DFT results

Within DFT-r2SCAN, a Zn atom (bonded to 4 O; 3.20 Å from the defect) at an O vacancy (charge +2; the missing O was bonded to 1 In, 1 Ga and 1 Zn; nearest metals Zn at 1.7 Å, In at 2.1 Å, Ga at 2.9 Å, Zn at 3.2 Å and Zn at 3.5 Å) in non-crystalline InGaZnO₄ formed by cooling at 270 kelvin per picosecond (remark: such values missed their lab check; a learned potential made the glass; includes a lasting rearrangement of the glass) is found to have a ⁶⁷Zn NMR quadrupolar coupling parameter C_Q of -25.3 MHz and a η (EFG) of 0.57.

Within HSE06 on r2SCAN geometries, a Zn atom (bonded to 4 O; 3.98 Å from the defect) at interstitial H (charge -1; as H on metal; nearest metals Zn at 1.6 Å, Zn at 1.8 Å, Zn at 1.8 Å, Zn at 2.5 Å and Zn at 3.3 Å) in amorphous InZnO_x (In/Zn = 1/3) (remark: such values missed their lab check; a learned potential made the glass; usually not the lowest form at this charge) is found to have a ⁶⁷Zn NMR quadrupolar coupling parameter C_Q of 23.7 MHz.

A Zn atom (bonded to 5 O; to 4 O without the defect; 2.60 Å from the defect) at interstitial H (charge -1; as a hydroxyl; nearest metals Zn at 2.4 Å, Zn at 2.4 Å, Zn at 2.6 Å, Ga at 2.7 Å and Ga at 2.8 Å) in amorphous phase of In-Ga-Zn-O with 1:3:6 cation stoichiometry was studied in DFT-r2SCAN (remark: such values missed their lab check; a learned potential made the glass; metals trap two of the electrons, and in HSE06 such forms are almost never as stable as charge +1; includes a lasting rearrangement of the glass), where its ⁶⁷Zn NMR quadrupolar coupling parameter C_Q equals -11.7 MHz and its η (EFG) equals 0.72.

Within r2SCAN with semicore states, a Zn atom (bonded to 4 O at 1.93 to 2.11 Å) (the higher in coupling of 2 such) in amorphous phase of In-Ga-Zn-O with 1:1:2 cation stoichiometry (defect-free, melt-quenched sample 2) (remark: such values missed their lab check; a learned potential made the glass; the sign means little, as η is near 1) is found to have a ⁶⁷Zn NMR quadrupolar coupling parameter C_Q of 20.1 MHz.

Within LAK on r2SCAN geometries, a Zn atom (neighbours O at 1.97, 1.98 and 2.02 Å; H at 1.63 Å; nearest metal Zn at 2.63 Å; 1.63 Å from the defect) at an O vacancy holding two H (charge 0; as two H on metals; the missing O was bonded to 1 In and 3 Zn; nearest metals Zn at 1.9 Å, Zn at 2.1 Å, Zn at 2.3 Å, In at 2.6 Å and Zn at 3.1 Å) in amorphous phase of In-Ga-Zn-O with 1:1:4 cation stoichiometry (remark: such values missed their lab check; a learned potential made the glass) is found to have a ⁶⁷Zn NMR quadrupolar coupling parameter C_Q of 20.5 MHz and a η (EFG) of 0.11.